DFT results

Formula, Space group, Method, Computed band gap [eV], experiment
Ni3Pd5, P4/mmm, DFT-r2SCAN, 0.00, -
brookite TiO2, Pbca, QSGW, 4.78, "band gap = 3.2 eV (brookite, direct)"
orthorhombic Co₃O₆Y, Pnma, DFT-HSE06, 3.12, -
triclinic S₄SiTl₂, P-1, DD-r²SCANH with spin-orbit coupling, 3.03, -